crystal  space group  case  theory  remark  formation energy per atom [eV per atom]
rhombohedral Al$_{2}$AsSb  No. 160  -  AM05  doubtful: it includes the strain energy of another functional's geometry  -0.22
trigonal Hg$_{2}$MgZnS$_{4}$  No. 156  superlattice period 2 + 2  PET-OMat-S (machine-learned potential)  -  -0.59
orthorhombic ZrTiGe$_{2}$  No. 51  -  TPSS  doubtful: it includes the strain energy of another functional's geometry  -0.60
Li3PSe2S2  P-42m  2 + 2 superlattice  PET-OMAD-S (machine-learned potential)  -  -0.84
tetragonal WGe$_{2}$  No. 139  -  DFT-r2SCAN  doubtful: it includes the strain energy of another functional's geometry  0.13
half-Heusler NiZnSb  -  -  MACE-MPA-0 (machine-learned potential)  -  -0.23
orthorhombic Cd$_{2}$Sn$_{2}$SSe$_{2}$Te  No. 25  superlattice period 2 + 2  DFT-PBEsol  -  -0.39
HfSn3Se4S4  Cm  2 + 2 superlattice  optB88-vdW  -  -0.67